Calculated properties

transition-state theory on r2SCAN+rVV10 run on hydroxylated α-cristobalite SiO2(101) (4.9 OH/nm², single silanols), etch step (*O)Si(CH3)3 + H2O(g) → *OH + Si(CH3)3(OH)(g) (H2O breaking the last Si-O back bond), cell area 1.63 nm² (remark: this method missed its lab check on barriers) finished: log10 of the elementary-step rate per free surface site in s⁻¹ from the gas at p = 1 Torr and T = 25 °C = -16.8, log10 of the elementary-step rate per free surface site in s⁻¹ from the gas at p = 1 Torr and T = 250 °C = -9.2, log10 of the elementary-step rate per free surface site in s⁻¹ from the gas at p = 1 Torr and T = 600 °C = -5.0, log10(k/s⁻¹) for barrier crossing from the adsorbed state at 25 °C = -15.9, log10(k/s⁻¹) for barrier crossing from the adsorbed state at 250 °C = -3.8, log10(k/s⁻¹) for barrier crossing from the adsorbed state at 600 °C = 2.5
transition-state theory on RPBE//r2SCAN+rVV10 run on (010) surface of fluorinated β-Ga2O3, 11.6 F atoms/nm², ligand transfer F* + SnCl4 → Cl* + SnFCl3, which hands Cl to a top Ga atom (originally bonded to 3 F and 2 O), 1.37 nm² supercell (remark: r2SCAN+rVV10 missed its lab check on barriers; a higher saddle may lie on the way; a lower path may exist; the barrier may be largely the molecule's release from another site; the products lie above the transition state; the surface is metastable, as it has a lower form) finished: log10 of the gas-surface reaction rate per open site in s⁻¹ at 1 Torr and 150 °C, gas phase as the initial state = -11.7, log10 of the gas-surface reaction rate per open site in s⁻¹ at 1 Torr and 250 °C, gas phase as the initial state = -9.4, log10 of the gas-surface reaction rate per open site in s⁻¹ at 1 Torr and 350 °C, gas phase as the initial state = -7.9
transition-state theory on HSE06-D3(BJ)//r2SCAN+rVV10 run on Si(100)-(2×1), with one H on each dimer atom, etch step (*Ge)2(*GeH)SiH + HCl(g) → (*Ge)2SiHCl + *GeH2 (HCl breaking the Si-Ge dimer bond; Ge in place of three of the site's Si neighbours), 1.18 nm² cell (remark: r2SCAN+rVV10 missed its lab check on barriers) finished: log10 of the gas-surface reaction rate per open site in s⁻¹ at 1 Torr and 25 °C, gas phase as the initial state = -17.8, log10 of the gas-surface reaction rate per open site in s⁻¹ at 1 Torr and 250 °C, gas phase as the initial state = -8.8, log10 of the gas-surface reaction rate per open site in s⁻¹ at 1 Torr and 600 °C, gas phase as the initial state = -3.9, log10(k/s⁻¹) from the adsorbed state at 25 °C = -12.1, log10(k/s⁻¹) from the adsorbed state at 250 °C = -2.3
transition-state theory on HSE06-D3(BJ)//r2SCAN+rVV10 run on H-terminated Si0.5Ge0.5(100)-(2×1) with one H per dimer atom, etch step (*Si)SiF3 + HF(g) → *SiH + SiF4(g) (HF breaking the last Si-Si back bond; once the site has reacted with 2 HF), 1.22 nm² cell, at the silicon atom that initially has bonds of 1.58, 1.59 and 1.59 Å to fluorine and 2.33 Å to silicon and loses the 2.33 Å bond (remark: r2SCAN+rVV10 missed its lab check on barriers; one random arrangement of the alloy) finished: log10 of the elementary-step rate per free surface site in s⁻¹ from the gas at p = 1 Torr and T = 25 °C = -19.0, log10 of the elementary-step rate per free surface site in s⁻¹ from the gas at p = 1 Torr and T = 250 °C = -9.6, log10 of the elementary-step rate per free surface site in s⁻¹ from the gas at p = 1 Torr and T = 600 °C = -4.5, log10(k/s⁻¹) for barrier crossing from the adsorbed state at 25 °C = -12.6, log10(k/s⁻¹) for barrier crossing from the adsorbed state at 250 °C = -2.0
transition-state theory on HSE06-D3(BJ)//r2SCAN+rVV10 run on dimerized Ge(100)-(2×1) with one terminal Ge-H bond per dimer atom, etch step (*Ge)2(*GeH)GeH + NH3(g) → (*Ge)2GeH(NH2) + *GeH2 (NH3 breaking the Ge-Ge dimer bond), cell area 1.28 nm² (remark: r2SCAN+rVV10 missed its lab check on barriers) finished: log10 of the elementary-step rate per free surface site in s⁻¹ from the gas at p = 1 Torr and T = 25 °C = -12.1, log10 of the elementary-step rate per free surface site in s⁻¹ from the gas at p = 1 Torr and T = 250 °C = -5.4, log10 of the elementary-step rate per free surface site in s⁻¹ from the gas at p = 1 Torr and T = 600 °C = -1.8, log10(k/s⁻¹) for barrier crossing from the adsorbed state at 25 °C = -6.1, log10(k/s⁻¹) for barrier crossing from the adsorbed state at 250 °C = 1.5
transition-state theory on RPBE//r2SCAN+rVV10 run on α-AlF3(01-12) carrying one AlF3 adspecies, ligand transfer F* + SiBr4 → Br* + SiFBr3, which hands Br to the added Al atom (originally bonded to 5 F), 1.92 nm² supercell (remark: r2SCAN+rVV10 missed its lab check on barriers; a higher saddle may lie on the way; a lower path may exist; the barrier may be largely the molecule's release from another site) finished: log10 of the gas-surface reaction rate per open site in s⁻¹ at 1 Torr and 150 °C, gas phase as the initial state = -15.7, log10 of the gas-surface reaction rate per open site in s⁻¹ at 1 Torr and 250 °C, gas phase as the initial state = -12.5, log10 of the gas-surface reaction rate per open site in s⁻¹ at 1 Torr and 350 °C, gas phase as the initial state = -10.3
transition-state theory on rev-vdW-DF2//r2SCAN+rVV10 run on amorphous Al2O3 with 7.2×10¹⁴ F atoms/cm², ligand transfer F* + SnCl4 → Cl* + SnFCl3, which hands Cl to a top Al atom (originally bonded to 2 O and 2 F), 1.11 nm² supercell (remark: r2SCAN+rVV10 missed its lab check on barriers; a higher saddle may lie on the way; a lower path may exist; one patch of a glass that a learned potential made; the products lie above the transition state; the surface is metastable, as it has a lower form) finished: log10 of the gas-surface reaction rate per open site in s⁻¹ at 1 Torr and 150 °C, gas phase as the initial state = -3.1, log10 of the gas-surface reaction rate per open site in s⁻¹ at 1 Torr and 250 °C, gas phase as the initial state = -2.6, log10 of the gas-surface reaction rate per open site in s⁻¹ at 1 Torr and 350 °C, gas phase as the initial state = -2.2, log10(k/s⁻¹) from the adsorbed state at 150 °C = 4.0, log10(k/s⁻¹) from the adsorbed state at 250 °C = 5.4, log10(k/s⁻¹) from the adsorbed state at 350 °C = 6.5
transition-state theory on HSE06-D3(BJ)//r2SCAN+rVV10 run on amorphous InGaZnO4 with an areal OH density of 6.9 groups/nm², reaction O-Ti(NMe2)3* + H2O → O-Ti(NMe2)2(OH)* + HNMe2 (co-reactant's ligand exchange; following O-H* + Ti(NMe2)4 → O-Ti(NMe2)3* + HNMe2; the grafted Ti is bonded to two O of the surface), 1.16 nm² supercell (remark: r2SCAN+rVV10 missed its lab check on barriers; a higher saddle may lie on the way; one patch of a glass that a learned potential made; the products lie above the transition state) finished: common logarithm of the barrier-crossing frequency per free site, in s⁻¹, from the gas at 1 Torr and 200 °C = 2.8, common logarithm of the barrier-crossing frequency per free site, in s⁻¹, from the gas at 1 Torr and 300 °C = 2.6, common logarithm of the barrier-crossing frequency per free site, in s⁻¹, from the gas at 1 Torr and 400 °C = 2.4, log10(k/s⁻¹) from the adsorbed state at 100 °C = 1.9, log10(k/s⁻¹) from the adsorbed state at 200 °C = 4.0, log10(k/s⁻¹) from the adsorbed state at 300 °C = 5.4
transition-state theory on HSE06-D3(BJ)//r2SCAN+rVV10 with a ωB97M-V cluster correction run on β-Si3N4(0001) surface with 6.0 NH2 groups and 6.0 NH groups per nm², etch step (*N)2(*NH)Si(SH) + HF(g) → (*N)2(*NH)SiF + H2S(g) (HF replacing SH), cell area 1.50 nm² (remark: r2SCAN+rVV10 missed its lab check on barriers) finished: log10 of the elementary-step rate per free surface site in s⁻¹ from the gas at p = 1 Torr and T = 25 °C = -22.6, log10 of the elementary-step rate per free surface site in s⁻¹ from the gas at p = 1 Torr and T = 250 °C = -11.9, log10 of the elementary-step rate per free surface site in s⁻¹ from the gas at p = 1 Torr and T = 600 °C = -6.0, log10(k/s⁻¹) for barrier crossing from the adsorbed state at 25 °C = -19.2, log10(k/s⁻¹) for barrier crossing from the adsorbed state at 250 °C = -5.8, log10(k/s⁻¹) for barrier crossing from the adsorbed state at 600 °C = 1.3
transition-state theory on RPBE//r2SCAN+rVV10 run on clean rutile SnO2(110) surface, etch step CH3Cl(g) → CH3 (on 1 O) + Cl (on 1 Sn) (CH3Cl breaking its C-Cl bond), cell area 1.29 nm² (remark: not checked against measurements; sensitive to the slab's thickness) finished: log10 of the elementary-step rate per free surface site in s⁻¹ from the gas at p = 1 Torr and T = 250 °C = -10.9, log10 of the elementary-step rate per free surface site in s⁻¹ from the gas at p = 1 Torr and T = 600 °C = -5.8, log10(k/s⁻¹) for barrier crossing from the adsorbed state at 25 °C = -10.9
transition-state theory on ωB97M-V//r2SCAN+rVV10 run on chlorinated monoclinic HfO2(-111), with 9.2 Cl per nm², ligand transfer Cl* + BBr3 → Br* + BClBr2, which hands Br to a top Hf atom (originally bonded to 4 O and 3 Cl), 1.31 nm² cell (remark: r2SCAN+rVV10 missed its lab check on barriers; a lower path may exist; includes the strain of a crowded layer) finished: log10 of the gas-surface reaction rate per open site in s⁻¹ at 1 Torr and 150 °C, gas phase as the initial state = -14.6, log10 of the gas-surface reaction rate per open site in s⁻¹ at 1 Torr and 250 °C, gas phase as the initial state = -11.7, log10 of the gas-surface reaction rate per open site in s⁻¹ at 1 Torr and 350 °C, gas phase as the initial state = -9.7, log10(k/s⁻¹) from the adsorbed state at 150 °C = -7.8, log10(k/s⁻¹) from the adsorbed state at 250 °C = -4.0, log10(k/s⁻¹) from the adsorbed state at 350 °C = -1.4
transition-state theory on rev-vdW-DF2//r2SCAN+rVV10 run on adsorbate-free Mo(110), etch step CHF3(g) → CHF2 (on 3 Mo) + F (on 3 Mo) (CHF3 breaking its C-F bond), 1.12 nm² supercell (remark: not checked against measurements) finished: log10 of the gas-surface reaction rate per open site in s⁻¹ at 1 Torr and 25 °C, gas phase as the initial state = -8.9, log10 of the gas-surface reaction rate per open site in s⁻¹ at 1 Torr and 250 °C, gas phase as the initial state = -3.7, log10 of the gas-surface reaction rate per open site in s⁻¹ at 1 Torr and 600 °C, gas phase as the initial state = -0.7, log10(k/s⁻¹) from the adsorbed state at 25 °C = -0.5, log10(k/s⁻¹) from the adsorbed state at 250 °C = 5.3
transition-state theory on r2SCAN+rVV10 run on clean InP(110), reaction H2O(g) → OH* + H* (dissociative adsorption; OH goes to the In atom and H to the P atom) at two top atoms that surface each other across a trough (bare In and bare P), 1.47 nm² cell (remark: this method missed its lab check on barriers) finished: common logarithm of the reaction rate in s⁻¹ per open site under 1 Torr of reactant gas at 400 °C = 3.8, common logarithm of the reaction rate in s⁻¹ per open site under 1 Torr of reactant gas at 550 °C = 3.6, common logarithm of the reaction rate in s⁻¹ per open site under 1 Torr of reactant gas at 700 °C = 3.5, log10(k/s⁻¹) from the adsorbed state at 400 °C = 7.3, log10(k/s⁻¹) from the adsorbed state at 550 °C = 8.3, log10(k/s⁻¹) from the adsorbed state at 700 °C = 9.1
transition-state theory on r2SCAN+rVV10 run on fluorinated monoclinic ZrO2(-111), with 18.0 F per nm², etch step *ZrF4 + HF(g) → *ZrF4-F + H (on 1 O) (HF splitting its H-F bond), at a site with one Zr that starts bonded to O at 1.97, O at 1.99, O at 2.24, F at 2.02, F at 2.07, F at 2.16 and F at 2.36 Å, 1.33 nm² cell (remark: not checked against measurements; the surface is metastable, as it has a lower form) finished: log10 of the elementary-step rate per free surface site in s⁻¹ from the gas at p = 1 Torr and T = 250 °C = -1.6, log10 of the elementary-step rate per free surface site in s⁻¹ from the gas at p = 1 Torr and T = 600 °C = -0.1, log10(k/s⁻¹) for barrier crossing from the adsorbed state at 25 °C = -6.6, log10(k/s⁻¹) for barrier crossing from the adsorbed state at 250 °C = 1.7, log10(k/s⁻¹) for barrier crossing from the adsorbed state at 600 °C = 6.1
transition-state theory on HSE06-D3(BJ)//r2SCAN+rVV10 run on Ge(001)-(2×1):Cl, reaction H2(g) + Cl* → H* + HCl(g) (exchange with a surface group; the two bonds swap partners) at a surface Sn atom next to Ge, 2.56 nm² supercell (remark: not checked against measurements) finished: common logarithm of the barrier-crossing frequency per free site, in s⁻¹, from the gas at 1 Torr and 300 °C = -10.4, common logarithm of the barrier-crossing frequency per free site, in s⁻¹, from the gas at 1 Torr and 400 °C = -8.3, common logarithm of the barrier-crossing frequency per free site, in s⁻¹, from the gas at 1 Torr and 500 °C = -6.7
transition-state theory on HSE06-D3(BJ)//r2SCAN+rVV10 run on HfF4(100), ligand transfer F* + AlCl(CH3)2 → CH3* + AlFCl(CH3), which hands CH3 to a top Hf atom (originally bonded to 6 F), 1.52 nm² cell (remark: r2SCAN+rVV10 missed its lab check on barriers; a higher saddle may lie on the way; a lower path may exist; the barrier may be largely the molecule's release from another site; the products lie above the transition state) finished: log10 of the gas-surface reaction rate per open site in s⁻¹ at 1 Torr and 350 °C, gas phase as the initial state = 1.4, log10(k/s⁻¹) from the adsorbed state at 150 °C = -3.4, log10(k/s⁻¹) from the adsorbed state at 250 °C = -0.5, log10(k/s⁻¹) from the adsorbed state at 350 °C = 1.5